Task: estimate the G0W0@ωB97X-D3(BJ)//ωB97X-D3(BJ) result for gaseous WCl4(OiPr)2 (name: tetrachlorodiisopropoxotungsten) (remark: not checked against measurements).
Answer: binding energy of occupied level 13 (counted from the highest, with levels of like energy grouped) 13.3 eV, binding energy of occupied level 14 (counted from the highest, with levels of like energy grouped) 13.4 eV, binding energy of occupied level 15 (counted from the highest, with levels of like energy grouped) 13.8 eV, binding energy of occupied level 16 (counted from the highest, with levels of like energy grouped) 13.9 eV, binding energy of occupied level 17 (counted from the highest, with levels of like energy grouped) 14.0 eV and binding energy of occupied level 18 (counted from the highest, with levels of like energy grouped) 14.2 eV